Calculated properties

crystal & space group & case & functional & result & observed \\
\hline
orthorhombic ordered Sn$_{0.25}$Ge$_{0.25}$Si$_{0.5}$O$_{2}$ & Imm2 & at 5 GPa & PBEsol & mean electron mass 0.32 m_e & - \\
hexagonal Ag$_{2}$Hg & P6/mmm & - & MACE-MPA-0 (machine-learned potential) & energy of formation 0.10 eV/atom & - \\
cubic perovskite BaMoO$_{3}$ & - & (110) in-plane biaxial strain of -2% & PBEsol & density 7.378 g/cm³; mean distance to the nearest neighbour 2.146 Å; shortest distance from O to its first shell of neighbours 1.968 Å; longest distance from O to its first shell of neighbours 2.006 Å; strain normal to the (110) plane 1.793 % & unstrained BaMoO3 (cubic perovskite, Pm-3m): density 7.08 g/cm³ (theoretical density) \\
monoclinic MgZn$_{5}$O$_{6}$ & Cm & under uniaxial strain of +1.2% in the [100] direction & PBE & hole mass (harmonic mean over directions) 0.583 m_e; energy relative to the unstrained cell 0.501 meV/atom; uniaxial stress, positive in tension 1.393 GPa & - \\